{"formula": "orthorhombic Sr₄Ba₃O₇", "sg": "Immm", "xc": "r²SCAN", "lattice contribution to the thermal conductivity along a at room temperature (Boltzmann transport, r2SCAN functional) [W m⁻¹ K⁻¹]": 2.54, "lattice thermal conductivity along the b axis at room temperature (BTE, r2SCAN) [W m⁻¹ K⁻¹]": 2.14, "lattice thermal conductivity along the c axis at room temperature (BTE, r2SCAN) [W m⁻¹ K⁻¹]": 1.96, "Λ50 at room temperature (phonon BTE, r2SCAN) [nm]": 10.5, "isotope-pure κph at room temperature, averaged over directions (BTE, r2SCAN) [W m⁻¹ K⁻¹]": 2.22, "four-phonon scattering fraction for heat-carrying modes at room temperature from the Boltzmann transport equation with r2SCAN [%]": 16.3}
{"formula": "CdZn2O3", "sg": "Cmc21", "case": "(100) surface", "xc": "r²SCAN", "γ_surf [J m-2]": 1.07}
{"formula": "orthorhombic BeZn₂O₃", "sg": "Cmc2₁", "xc": "DD-r2SCANH with spin-orbit coupling", "offset of the lowest direct gap above the band gap computed with DD-r²SCANH [eV]": 0.00}
{"formula": "tetragonal CuRh₅", "sg": "P4/mmm", "xc": "vdW-DF-cx", "volume [Å3/atom]": 13.3}